Compound, Space group, Case, Functional, Remark, Result
second intermediate in the aqueous cleavage of the Ge-Ge bond of Ge(GeH3)(OH)2-GeH3 (a cluster model of germanium) by F⁻, -, "1 further explicit water, etchant at 1 mol/L, associative path; at this point: with the bond broken and a new group on the center", B3LYP-D4/C-PCM, -, distance between the central Ge and the leaving Ge 4.003 Å; new Ge–F bond length 1.790 Å; bond angle between the newly attached and departing groups 154 °
Si•(Si₂Ge) dangling bond near the SiO2/Si0.75Ge0.25(110) interface with the Si0.75Ge0.25 held to the Si in-plane lattice, -, "0.8 Å into the Si0.75Ge0.25 from interface 2, total charge +1, reaction: Si-H → bare Si + H in a nearby bond", HSE06, "one path at one site in one model; an end point may not be fully relaxed; more than one step, with one saddle converged; this method missed its lab check", transition-state energy relative to the neutral passivated site and a hole at the Si0.75Ge0.25 valence-band maximum 2.46 eV
rutile (titania), -, "Ir at the Ti position, charge 0, spin 1/2, about C2h symmetry, nucleus: O with 2 Ti at 1.91 to 1.95 Å and 1 Ir at 2.02 Å, 2.02 Å from the atom with the most spin, mean of 2 alike", HSE06, -, smallest-magnitude principal value of the ¹⁷O hyperfine tensor 0.29 MHz; ¹⁷O principal hyperfine coupling constant (middle by magnitude) 1.30 MHz; ¹⁷O principal hyperfine coupling constant (largest in magnitude) -3.45 MHz; A_iso^core(¹⁷O) 0.32 MHz
gas-phase dissociation S(NMe2)2⁻ (in loosely held pieces) → S(NMe2) + NMe2⁻, -, -, ωB97M-V//ωB97X-D3(BJ), not checked against measurements; the ion is at best metastable, E_diss at 0 K 1.15 eV
α-Al2O3, R-3c, "Ga on Al's site next to a vacancy of O, charge +1, spin 1/2, about C1 symmetry, nucleus: Ga with 5 O at 1.90 to 2.06 Å, part of the defect and with the most spin", DD-PBE0 on HSE06 geometries, this charge is never the stable one, CQ(⁶⁹Ga) 20.3 MHz; Voronoi spin population of the atom 0.328 electrons
amorphous In-Ga-Zn oxide (In:Ga:Zn = 10:1:1), -, "O atom (bonded to 3 In at 2.03 to 2.10 Å), defect-free, quenched sample 7", r²SCAN with semicore states, "such values missed their lab check; a learned potential made the glass; the sign means little, as η is near 1", NQCC C_Q for ¹⁷O 4.04 MHz
hafnium zirconate (HfZrO4), Pc, "Al–Ta complex (Al_Zr–Ta_Hf), polar orthorhombic phase, Hf and Zr in alternate (001) planes, charge +1, spin 1/2, about C1 symmetry, nucleus: Zr with 7 O at 2.04 to 2.48 Å, 2.48 Å from the atom with the most spin", r²SCAN on HSE06 geometries, "not checked against measurements; a lower, rearranged state exists", CQ(⁹¹Zr) -36.9 MHz
a-InGaZnO (In:Ga:Zn = 2:1:3), -, "O atom (bonded to 2 In and 1 Zn; 3.86 Å from the defect) at interstitial H (charge +1; as a hydroxyl; nearest metals Zn at 2.2 Å, Zn at 2.4 Å, Zn at 2.4 Å, Zn at 2.5 Å and Zn at 3.2 Å)", LAK on r²SCAN geometries, such values missed their lab check; a learned potential made the glass; includes a lasting rearrangement of the glass, NQCC C_Q for ¹⁷O -1.89 MHz
I-terminated Si(100)-(2×1) (one I per dimer atom), -, "etch step (*Si)2(*SiI)SiI + HF(g) → (*Si)2(*SiI)SiF + HI(g) (HF replacing I), 1.18 nm² surface cell", transition-state theory on rev-vdW-DF2//r²SCAN+rVV10, r2SCAN+rVV10 missed its lab check on barriers; includes the strain of a crowded layer, log10 of the forward rate per vacant site (s⁻¹) from the gas at a reactant partial pressure of 1 Torr and 25 °C -10.8; log10 of the forward rate per vacant site (s⁻¹) from the gas at a reactant partial pressure of 1 Torr and 250 °C -5.0; log10 of the forward rate per vacant site (s⁻¹) from the gas at a reactant partial pressure of 1 Torr and 600 °C -1.7; log10 of the rate constant in s⁻¹ for reaction from the adsorbed state at 25 °C -5.2; log10 of the rate constant in s⁻¹ for reaction from the adsorbed state at 250 °C 1.8
monoclinic zirconium oxide, -, "Zr interstitial, total magnetic moment 0 μB for q = +2 and 1 μB for q = +1", HSE06, a lower electronic state was found; the host also self-traps holes; such energies were too low in their lab check, "vertical optical emission energy, defect to valence band, charge +1 before capture 3.29 eV; E_abs for hole photoemission to the valence band from q = +2 (vertical) 4.73 eV"
solid Cd(C8H18O4)(hfac)2 (C8H18O4 has SMILES COCCOCCOCCOC), -, "molecular crystal, space group Pna21, 4 formula units per primitive cell", rev-vdW-DF2, this method missed its lab check on differences between like compounds, ZPE(gas) − ZPE(crystal) -4.0 kJ mol⁻¹
reaction Rh(CH2CHCHCH2)(Cp)* → Rh(CH2CHCHCH)(Cp)* + H* on Rh(111) precovered with 12.7 H per nm², -, surface cell area 1.57 nm², rev-vdW-DF2, -, "C-H bond length in the transition state (breaking bond) 1.55 Å; transition-state imaginary-mode wavenumber with immobile slab atoms, sign dropped 931 1/cm; total net Bader charge of the adsorbed species in the TS geometry 0.01 e; change in forward activation energy on including zero-point energy -0.17 eV"